{"formula": "Ti4Fe5Ga", "sg": "P4/mmm", "case": "(101) surface plane, 11.4 Å thick layer", "xc": "r2SCAN+rVV10", "remark": "doubtful: it includes the strain energy of another functional's geometry", "γ_surf [J/m^2]": 2.74}
{"formula": "YScAg4", "sg": "Cmmm", "xc": "MACE-MPA-0 (machine-learned potential)", "G_VRH [GPa]": 35.85, "VRH-averaged elastic modulus E [GPa]": 94.18, "Hill-averaged Poisson ratio": 0.314, "longitudinal sound velocity vl (polycrystalline) [km/s]": 4.157, "shear sound speed (polycrystalline) [km/s]": 2.167, "elastic-constant Debye temperature TD [K]": 263.8}
{"formula": "MoAs2", "sg": "C2/m", "case": "calcium substituting for molybdenum, site fraction 1/12", "xc": "PET-OMat-S (machine-learned potential)", "substitution energy [eV]": 0.48}
{"formula": "Tl5Te3", "sg": "I4/mcm", "case": "selenium substituting for tellurium (10-fold site), site fraction 1/12", "xc": "DFT-r2SCAN", "lattice parameter a [Å]": 9.067, "lattice constant c [Å]": 12.68, "mean dopant-site bond length (CN = 10) [Å]": 3.489, "volumetric strain based on volume per atom [%]": -1.153}
{"formula": "VCr5Pd2", "sg": "P-4m2", "xc": "DFT-HSE06", "max. Γ phonon freq. (computed cell) [cm-1]": 293.8}
{"formula": "Ta4Cr2C3", "sg": "P3m1", "case": "tungsten substituting for tantalum (site 4 of 4), site fraction 1/16", "xc": "DFT-PBEsol", "substitution energy [eV]": 0.62}
{"formula": "Ag8Al", "sg": "I4/mmm", "xc": "MACE-MPA-0 (machine-learned potential)", "volume per atom [Å3/atom]": 17.7}
{"formula": "Hf4B3C", "sg": "Pm-3m", "xc": "DFT-r2SCAN", "volumetric mass density [g/cm³]": 11.60, "mean NN distance [Å]": 2.385, "average distance from C to its 6 nearest neighbors [Å]": 2.385, "average distance from B to its 6 nearest neighbors [Å]": 2.385}
{"formula": "Na2PbMnBr6", "sg": "R3", "case": "neutral sodium monovacancy (site 2 of 2), relative to the pure elements, supercell of 30 atoms", "xc": "r2SCAN+rVV10", "remark": "doubtful: it includes the strain energy of another functional's geometry", "energy of formation [eV]": 3.97}
{"formula": "CdGa4O7", "sg": "C2/c", "xc": "DFT-r2SCAN", "lattice parameter a [Å]": 12.93, "b lattice parameter [Å]": 9.096, "lattice constant c [Å]": 5.588, "conventional unit cell angle β [°]": 104.6}
{"formula": "ordered La2Rh2In0.5Ga0.5", "sg": "C2/m", "xc": "SevenNet-l3i5 (machine-learned potential)", "remark": "doubtful: the cell and its end members may not have kept one structure", "enthalpy of mixing ΔH_mix from the Cmce end members La2Rh2Ga and La2Rh2In [meV atom⁻¹]": -0.423}
{"formula": "NaLuRuH6", "sg": "F-43m", "case": "hafnium substituting for lutetium, site fraction 1/4", "xc": "TASK", "remark": "doubtful: the moment doesn't fit the electron count, so bands are partly filled on this k-mesh", "total magnetization of the cell [μ_B]": 0.556, "largest on-site spin moment [μ_B]": 0.080}
{"formula": "BS2", "sg": "P2_1/c", "case": "zinc substituting for boron (site 2 of 2), site fraction 1/8", "xc": "rVV10", "substitution energy [eV]": 1.13}
{"formula": "Pd4Ni5", "sg": "I4/mmm", "case": "(100) surface plane, 7.8 Å thick layer", "xc": "PBEsol+DMFT", "maximum dynamically screened moment of a d shell in the paramagnetic state [μ_B]": 0.820, "max. instantaneous d moment [μ_B]": 1.051, "quasiparticle mass renormalisation": 3.475}
{"formula": "Cs2VF4", "sg": "I4/mmm", "case": "(001) surface, 21.9 Å film", "xc": "DFT-HSE06", "remark": "not the ground state", "largest on-site spin moment [μ_B]": 2.441}
{"formula": "Zr2IrNi3Si4", "sg": "P-4m2", "case": "Hf substituting for Zr, 1 in 8", "xc": "vdW-DF-cx", "remark": "doubtful: it includes the strain energy of another functional's geometry", "substitution energy [eV]": 0.40}
{"formula": "Nb2GaC MAX phase", "case": "selenium substituting for carbon, site fraction 1/8", "xc": "HISS", "mean density of states in a window of roughly ±0.4 eV centred on EF [states/eV per atom]": 0.372}
{"formula": "Mg3ZnO4", "sg": "P4/nmm", "case": "(100) surface, 7.5 Å film", "xc": "rigid-ion Morse (force field)", "γ_surf [J/m^2]": 2.00}
{"formula": "Ti2Sn3S6Se4", "sg": "P-1", "xc": "HSE06+D3(BJ)", "mean density of states in a window of roughly ±0.4 eV centred on EF [states/eV per atom]": 0.052}
{"formula": "Cd2ZnS2Se", "sg": "Cm", "case": "neutral cadmium-on-zinc antisite (site 1 of 2), relative to the pure elements, supercell of 24 atoms", "xc": "DFT-HSE06", "energy of formation [eV]": 0.27}
{"formula": "Ag3BiTe4", "sg": "Pmn2_1", "case": "(010) surface plane, 15.5 Å thick layer", "xc": "MS-B86bl", "remark": "doubtful: it includes the strain energy of another functional's geometry", "γ_surf [J/m^2]": 0.13}
{"formula": "TaIrZn2", "sg": "I-4m2", "case": "(100) surface plane, 10.4 Å thick layer", "xc": "HSEsol", "remark": "doubtful: it includes the strain energy of another functional's geometry", "γ_surf [J/m^2]": 2.31}
{"formula": "CoNiCu2", "sg": "P-6m2", "case": "(11-20) surface, 7.4 Å film", "xc": "DFT-HSE06", "remark": "doubtful: it includes the strain energy of another functional's geometry", "γ_surf [J/m^2]": 1.40}
{"formula": "A15 V3Pt", "sg": "Pm-3n", "case": "ruthenium substituting for vanadium, site fraction 1/24", "xc": "HSEsol", "mean density of states in a window of roughly ±0.4 eV centred on EF [states/eV per atom]": 0.752}